DFT results

- PdTi3S6 (P-31c): DFT-r2SCAN average Bader volume of Pd 15.7 Å³, average Bader volume of Ti 8.9 Å³, average Bader volume of S 23.1 Å³
- Ag$_2$BiSnTe$_4$ (P2/m, monoclinic): r2SCAN+rVV10 elastic shear modulus 23.8 GPa, Young's modulus of elasticity 62.8 GPa, ν 0.32, mass density 7.78 g/cm3, hydrostatic bulk modulus 57.7 GPa, A$_U$ 0.68